Q: What does r²SCAN give for Ni$_{8}$V$_{3}$Nb in Immm?
A: The average bond length from V to its 10 closest atoms is 2.493 Å.